DFT results

Compound  Space group  Method  Energy of mixing from InP3O9 and AlP3O9 in the Cc structure [meV/atom]
AlInP6O18  P1, triclinic  DFT-PBE  0.934